{"formula": "Ca₂GaSn", "sg": "Amm2", "xc": "r2SCAN meta-GGA", "electrons per atom (filled shells, Ga 4s)": 1.5, "band centre from the Fermi level (filled shells, Ga 4s) [eV]": -5.81, "electrons per atom (filled shells, Ga 4p)": 2.9, "band centre from the Fermi level (filled shells, Ga 4p) [eV]": -1.65, "electrons per atom (filled shells, Sn 5s)": 1.5, "band centre from the Fermi level (filled shells, Sn 5s) [eV]": -7.15}
{"formula": "FrMn5Se8", "sg": "C2/m", "xc": "r2SCAN meta-GGA", "electrons per atom (filled shells, Mn 3d)": 5.3, "band centre from the Fermi level (filled shells, Mn 3d) [eV]": -3.62, "electrons per atom (filled shells, Se 4p)": 4.8, "band centre from the Fermi level (filled shells, Se 4p) [eV]": -3.10}
{"formula": "B₂HoIr₃", "sg": "P6/mmm", "xc": "r2SCAN meta-GGA", "electrons per atom (filled shells, Ho 5d)": 2.1, "band centre from the Fermi level (filled shells, Ho 5d) [eV]": -3.35, "electrons per atom (filled shells, Ir 5d)": 7.8, "band centre from the Fermi level (filled shells, Ir 5d) [eV]": -3.77, "electrons per atom (filled shells, B 2p)": 2.5, "band centre from the Fermi level (filled shells, B 2p) [eV]": -5.14}
{"formula": "Au₄Ba₃Zn₂", "sg": "C2/m", "xc": "r2SCAN meta-GGA", "electrons per atom (filled shells, Ba 5p)": 6.0, "band centre from the Fermi level (filled shells, Ba 5p) [eV]": -14.04, "electrons per atom (filled shells, Au 5d)": 9.8, "band centre from the Fermi level (filled shells, Au 5d) [eV]": -4.63, "electrons per atom (filled shells, Zn 3d)": 10, "band centre from the Fermi level (filled shells, Zn 3d) [eV]": -7.64}
{"formula": "Ge₂Mg₃", "sg": "P4₃2₁2", "xc": "r2SCAN meta-GGA", "electrons per atom (filled shells, Ge 4s)": 1.7, "band centre from the Fermi level (filled shells, Ge 4s) [eV]": -8.66, "electrons per atom (filled shells, Ge 4p)": 3.9, "band centre from the Fermi level (filled shells, Ge 4p) [eV]": -3.11}
{"formula": "K₂Re₃S₆", "sg": "C2/c", "xc": "r2SCAN meta-GGA", "electrons per atom (filled shells, K 3p)": 6.0, "band centre from the valence band top (filled shells, K 3p) [eV]": -13.94, "electrons per atom (filled shells, Re 5d)": 5.5, "band centre from the valence band top (filled shells, Re 5d) [eV]": -3.40, "electrons per atom (filled shells, S 3p)": 4.6, "band centre from the valence band top (filled shells, S 3p) [eV]": -3.27}
{"formula": "LaY2GaC", "sg": "P4/mmm", "xc": "r2SCAN meta-GGA", "electrons per atom (filled shells, Ga 4p)": 2.6, "band centre from the Fermi level (filled shells, Ga 4p) [eV]": -0.95, "electrons per atom (filled shells, C 2p)": 3.3, "band centre from the Fermi level (filled shells, C 2p) [eV]": -1.93}
{"formula": "I₃TlYb", "sg": "Cmcm", "xc": "r²SCAN+rVV10", "electrons per atom (filled shells, Tl 6s)": 2.0, "band centre from the valence band top (filled shells, Tl 6s) [eV]": -6.58, "electrons per atom (filled shells, Tl 6p)": 0.9, "electrons per atom (filled shells, Yb 5d)": 1.5, "electrons per atom (filled shells, Yb 4f)": 13.9, "band centre from the valence band top (filled shells, Yb 4f) [eV]": -0.06}